[r²SCAN + one-dimensional multiphonon theory with HSE06 coupling] hexagonal lanthanum oxide, Bi on the La site, total magnetic moment 0 μB for q = +2 and 1 μB for q = +1 (remark: one charge is never the lowest (negative U); one vibration describes it poorly; the host also self-traps holes; from an extrapolated curve; such values missed their lab check badly, and real capture can be far faster): direct non-radiative multiphonon capture cross-section for holes at room temperature, defect initially in charge state +1 = 1.6e-18 cm²
[transition-state theory on r²SCAN+rVV10] CoCl2(10-14) plus one CoCl2 unit, ligand transfer Cl* + Hhfac → hfac* + HCl, which hands hfac to the added Co atom (originally bonded to 4 Cl), lateral cell area of 1.49 nm² (remark: this method missed its lab check on barriers; a higher saddle may lie on the way): lg(r/s⁻¹) per free surface site at 350 °C, starting from the gas at a pressure of 1 Torr = 4.1, base-10 logarithm of the forward rate constant in s⁻¹ at 150 °C, with the adsorbed state as the initial state = 6.9, base-10 logarithm of the forward rate constant in s⁻¹ at 250 °C, with the adsorbed state as the initial state = 8.1, base-10 logarithm of the forward rate constant in s⁻¹ at 350 °C, with the adsorbed state as the initial state = 8.8
[r²SCAN + T-matrix and Boltzmann transport] zinc-blende boron phosphide (F-43m), Ni on the B site, +1 charge state, excluding phonon scattering by free carriers (remark: this method missed its lab check on dopants that give free carriers; rough, as it's largely extrapolated to long waves; rough, as its electronic state depends on the k-points): lattice part of the thermal conductivity at room temperature with 1 × 10²¹ defects per cm³ = 33.3 W m-1 K-1
[DFT-r2SCAN] tetragonal germanium dioxide, H interstitial defect paired with N on the O site, charge +1, Cs symmetry, local vibrational mode: the 2nd highest of 3, a bend or wag of H across its bond to O: mode kinetic energy fraction on the defect H = 0.96, modal KE fraction (O neighbour, 0.99 Å from defect H) = 0.02, tilt of the defect H atom's oscillation direction away from the c-axis = 90 °
[RPBE] boundary diffusion of Ti in fcc Al along the Σ11 (332)[1-10] symmetric tilt boundary (remark: the same calculation in r2SCAN missed its lab check; may depend on the cell's width): Em of the Ti interstitial/interstitialcy along [1-10] = 0.90 eV
[harmonic transition-state theory on rev-vdW-DF2] reaction Mo((CH3)3CN)2* → Mo((CH3)3CN)* + (CH3)3CN* on Mo/N-terminated β-Mo2N(001) (remark: this method missed its lab check on barriers; the program warned about an electronic state): log10 of the rate constant of the forward reaction in s⁻¹ at 200 °C = -5.6, log10 of the rate constant of the forward reaction in s⁻¹ at 300 °C = -2.3, log10 of the rate constant of the forward reaction in s⁻¹ at 400 °C = 0.0, log10(k_rev/s⁻¹) at 300 °C, per site at unit coverages = 7.6
[r²SCAN ΔSCF] amorphous indium gallium zinc oxide with an atomic ratio of In:Ga:Zn = 1:4:1, Ga atom (neighbours O at 1.83, 1.85, 1.85 and 1.95 Å; nearest metal Ga at 3.07 Å), quenched sample no. 7, free of defects (remark: not checked against measurements; a learned potential made the glass): core-electron binding energy shift ΔCEBE of Ga 2p from the Ga mean in the defect-free film = 0.37 eV
[rev-vdW-DF2] adsorbate-free Pt(111) surface, ordered monolayer of the amine C12H27N (R-NH2 → RNH2*, R = dodecyl), 1-molecule cell, 3.75 molecules/nm²: number of gauche defects in the tails = 0 per cell, average number of molecule–surface bonds = 1 per molecule, bond distance between the adsorbate N and the surface Pt = 2.15 Å
[DFT-r2SCAN] amorphous indium zinc oxide with an atomic In:Zn ratio of 2:1, O atom (bonded to 3 In; 2.58 Å from the defect) at an O vacancy holding two H (charge 0; as two H on metals; the missing O was bonded to 4 In; nearest metals In at 1.9 Å, In at 2.1 Å, In at 2.4 Å, In at 2.6 Å and In at 3.4 Å) (remark: such values missed their lab check; a learned potential made the glass): ¹⁷O QCC (C_Q) = 4.53 MHz, ηQ = 0.54
[LAK on r²SCAN geometries] crystalline silicon (Fd-3m) doped to 1.5×10²¹ cm⁻³ with substitutional zinc (3.12 atomic percent), periodically repeated neutral dopants, lattice constants fixed at the undoped r2SCAN values, no SOC (remark: not checked against measurements): number of free holes contributed by each dopant atom = 2
[G0W0@ωB97X-D3(BJ)//ωB97X-D3(BJ)] gaseous GaCl2(NSi2H6), name: dichloro(disilylamido)gallium (remark: not checked against measurements): ionisation energy of occupied level 20, counted from the highest, degenerate levels grouped = 27.9 eV
[DFT-r2SCAN] amorphous indium gallium zinc oxide with an atomic ratio of In:Ga:Zn = 4:1:1, Zn atom (bonded to 5 O; 3.53 Å from the defect) at interstitial H (charge -1; as a hydroxyl; nearest metals Ga at 2.5 Å, Ga at 2.5 Å, In at 2.6 Å, In at 2.7 Å and In at 2.8 Å) (remark: such values missed their lab check; a learned potential made the glass; the structure isn't a minimum in HSE06; metals trap two of the electrons, and in HSE06 such forms are almost never as stable as charge +1): nuclear quadrupole coupling constant C_Q of ⁶⁷Zn = 22.1 MHz, ηQ = 0.81
[optB88-vdW//rev-vdW-DF2] cyclo[CCHCHCHCH]* → cyclo[CCCHCHCH]* + H* on Ir(100) (remark: the same calculation in rev-vdW-DF2 missed its lab check): activation energy from the adsorbed reactant = 0.60 eV
[HSE06 ΔSCF on r²SCAN+rVV10 geometries] hydroxyl-covered monoclinic HfO2(-111) with OH densities of 2.3 nm⁻² (terminal) and 2.3 nm⁻² (bridging), C atom (in C8H10O2Ru; bonded to 3 H and C; one of 2 alike) of the adsorbed product of the step Ru(dmbd)(CO)3 → Ru(dmbd)(CO)2* + CO (dmbd = 2,3-dimethylbutadiene), areal coverage of 0.76 per square nanometer (remark: its lab check passed, but had no case like this; the product may have lower forms): EB(C 1s) (adsorbate-free surface E_vac = 0, calibrated to one experimental line) = 289.78 eV
[G0W0@ωB97X-D3(BJ)//ωB97X-D3(BJ)] gaseous HfF4(OH2), name: aquatetrafluorohafnium (remark: not checked against measurements): ionisation energy of occupied level 7, counted from the highest, degenerate levels grouped = 21.3 eV, ionisation energy of occupied level 8, counted from the highest, degenerate levels grouped = 34.8 eV, ionisation energy of occupied level 9, counted from the highest, degenerate levels grouped = 35.7 eV
[HSE06 on r²SCAN geometries] ZnO (zinc oxide) (P63mc), wurtzite-type, under isotropic tension (remark: not checked against measurements): ideal strength under isotropic triaxial tension (estimated at the strain of the r²SCAN stress peak) = 21.7 GPa
[DFT-r2SCAN] an O vacancy with added N near the interface of amorphous Al2O3 on amorphous InGaZnO4, 1.5 Å into the amorphous InGaZnO4 from interface 1 (remark: one site in one model; a metastable level in HSE06; the glass itself may hold the carrier; the defect moves or rebonds away from this site; a nearby site is lower; a lower state of another sort isn't counted; includes a wider rearrangement of the stack; the same calculation in HSE06 missed its lab check): trap energy ET − EV for the +4/+3 transition, with respect to the a-InGaZnO4 valence band = 1.49 eV
[ωB97X-D3(BJ)] gaseous In(CH3S): dipole moment μ = 2.21 D
[LAK on r²SCAN geometries] amorphous indium gallium oxide with an atomic In:Ga ratio of 3:1, H atom (neighbours Ga at 1.54 Å (which has 3 O); nearest O at 2.27 and 2.75 Å) at an O vacancy holding one H (charge 0; as H on metal; the missing O was bonded to 2 In and 1 Ga; nearest metals In at 2.0 Å, Ga at 2.2 Å, Ga at 2.9 Å, In at 3.3 Å and In at 3.6 Å) (remark: a learned potential made the glass; it may ionize in a larger cell; this form is never the stable one in HSE06): l = 0 component of the spin population in the atom's PAW augmentation sphere = 0.009 electrons
[G0W0@ωB97X-D3(BJ)//ωB97X-D3(BJ)] gaseous Ru(acac)2, name: bis(acetylacetonato)ruthenium (remark: not checked against measurements): ionisation energy of occupied level 31, counted from the highest, degenerate levels grouped = 23.8 eV, ionisation energy of occupied level 32, counted from the highest, degenerate levels grouped = 24.5 eV, ionisation energy of occupied level 33, counted from the highest, degenerate levels grouped = 31.3 eV
[DD-RSH-CAM] ferroelectric LiTaO3 (R3c), Er on Li's site (remark: this charge state isn't settled): Er–O nearest-neighbour bond length for charge +2 = 2.16 Å, Er off-site displacement, q = +2 = 0.27 Å, Er–O nearest-neighbour bond length for charge +1 = 2.16 Å, Er off-site displacement, q = +1 = 0.33 Å
[RPBE] Cl diffusion along the Σ13 (510)[001] symmetric tilt grain boundary in fcc Cu (remark: the same calculation in r2SCAN missed its lab check): segregation energy, E_seg, with respect to the most stable bulk site in Cu (negative for attraction) = -1.47 eV
[binary-encounter-Bethe (BEB) theory on G0W0 levels//ωB97X-D3(BJ)] gaseous Zn(OH)(acac), name: (acetylacetonato)(hydroxo)zinc (remark: this method missed its lab check): peak total electron-impact ionisation cross-section = 19.3 Å²
[harmonic transition-state theory on optB88-vdW//rev-vdW-DF2] N2H4* → NH2NH* + H* on Ru(0001) precovered with 2.0 CH2CHCHCH2/nm², simulation cell of 1.02 nm² in the surface plane (remark: the same calculation in rev-vdW-DF2 missed its lab check on clean surfaces' barriers; any barrier to entering the layer is left out): log₁₀ of the reaction probability per gas-surface collision at 300 °C, without blocking by the layer = 0.0
[rev-vdW-DF2] H2O* + F* → HF* + OH* reaction on η2-phase CuAl(001) (Al/Cu-terminated, b < c < a) (remark: not checked against measurements): energy of reaction with all species adsorbed separately = 0.82 eV
[DFT-r2SCAN] Si (silicon), S on a lattice site paired with Pt on a lattice site, charge-state-specific ground-state geometry: E(2+/1+) - E_VBM = 0.12 eV, pressure coefficient of the (+2/+1) transition level relative to the valence band maximum = -4 meV/GPa, pressure coefficient of EC − ε(+2/+1) = -14 meV/GPa
[PW6B95-D3(BJ)//ωB97X-D3(BJ)] reactant complex (RC) for the abstraction MoCl4(g) + GeH3(g) → MoCl3(g) + GeH3Cl(g), quartet state (remark: not checked against measurements): ΔH(298 K) relative to separated reactants = -53.4 kJ mol⁻¹
[DFT-r2SCAN] N vacancy with added H near the Al2SiO5/GaN(0001) interface, at a depth of 1.5 Å in GaN, measured from interface 1 between its Ga face (0001) and Al2SiO5 (remark: one site in one model; the defect moves or rebonds away from this site; the passivant doesn't stay bonded at the defect; not checked against measurements): binding energy of H relative to a free H atom (positive if bound), charge state +1 before and after binding = 1.09 eV, binding energy relative to an isolated H atom with the Fermi level at the conduction band minimum of GaN (positive = bound) = 2.40 eV
[optB88-vdW//rev-vdW-DF2] the reaction Sc(Me-amd)2* + H* → Sc(Me-amd)* + HMe-amd* on Sc/Si-terminated ScSi(010) (axes c < a < b), HMe-amd: N,N'-dimethylacetamidine, Me-amd: N,N'-dimethylacetamidinate (remark: the same calculation in rev-vdW-DF2 missed its lab check; the saddle is only one stage's, and another may be higher; DFT didn't follow the whole path): reaction barrier referenced to the separately adsorbed reactants = 2.95 eV
[harmonic transition-state theory on optB88-vdW//rev-vdW-DF2] MoCl4* → MoCl3* + Cl* on Mo(110) precovered with 10.7 NH/nm², simulation cell of 1.12 nm² in the surface plane (remark: the same calculation in rev-vdW-DF2 missed its lab check on clean surfaces' barriers; an adsorbed state may be short-lived; may be too fast, as any rise to the separated fragments isn't counted): log10 of the rate constant of the forward reaction in s⁻¹ at 200 °C = 12.4, log10 of the rate constant of the forward reaction in s⁻¹ at 300 °C = 12.4, log10 of the rate constant of the forward reaction in s⁻¹ at 400 °C = 12.4
[r²SCAN-D4//ωB97X-D3(BJ)] gaseous RhClBr, name: bromochlororhodium (remark: not checked against measurements; this method's vertical and adiabatic electronic energies are in an impossible order, so at least one is poor): vertical ionisation energy (VIE) = 9.42 eV
[DFT-HSE06] 4H-silicon carbide (P63mc), Ge on the Si site paired with F on the C site, charge-state-specific ground-state geometry (remark: not checked against measurements): minimum principal component of the elastic dipole tensor for q = 0 (positive = expansive) = -3.0 eV, second-largest principal component of the elastic dipole tensor for charge state 0 (positive if the defect expands the lattice) = 15.8 eV, highest principal component of the elastic dipole tensor, P_max (charge state 0, positive for expansion of the host) = 23.8 eV